First-principles data

model 3 of the SiO2/Si(001) interface, Si dangling bond (backed by two Si and one O) (charge +1; 1.0 Å into the Si from the interface; nearest its centre are Si at 0.0 Å, O at 1.6 Å and Si at 2.3 Å) in a stack / PBEsol on HSE06 geometries (remark: atoms' shifts narrowly missed their lab check; one small model of the interface) / defect-induced initial-state Si 2p core-level shift for one atom 0.0 Å from the defect center: 1.75 eV / defect-induced initial-state O 1s core-level shift for one atom 1.6 Å from the defect center: 1.21 eV / initial-state ΔBE(Si 2p) due to the defect (single atom, lower ΔBE of 2 site types 2.3 Å from defect center): 0.62 eV / defect-induced Si 2p core-level binding energy shift (initial-state approximation, single atom at 2.3 Å from the defect centre, higher-valued of 2 groups there): 0.78 eV / defect-induced initial-state Si 2p core-level shift for one atom 3.2 Å from the defect center: 0.62 eV / defect-induced initial-state O 1s core-level shift for one atom 3.2 Å from the defect center: 0.55 eV
lanthanum-doped HfO2/SiO2 on (001) silicon, Si dangling bond (backed by three Si) (charge -1; 0.4 Å into the Si from the Si/SiO2 interface at the channel's upper face; nearest its centre are Si at 0.0 Å, Si at 2.3 Å and Si at 2.4 Å) in a stack / PBEsol on HSE06 geometries (remark: atoms' shifts narrowly missed their lab check; one small model of the interface) / defect-induced initial-state Si 2p core-level shift for one atom 0.0 Å from the defect center: -0.85 eV / defect-induced initial-state Si 2p core-level shift for one atom 2.3 Å from the defect center: -0.36 eV / initial-state ΔBE(Si 2p) due to the defect (single atom, lower ΔBE of 2 site types 2.4 Å from defect center): -0.49 eV / defect-induced Si 2p core-level binding energy shift (initial-state approximation, single atom at 2.4 Å from the defect centre, higher-valued of 2 groups there): -0.34 eV / defect-induced initial-state O 1s core-level shift for one atom 3.2 Å from the defect center: -0.37 eV / defect-induced initial-state O 1s core-level shift for one atom 3.3 Å from the defect center: -0.13 eV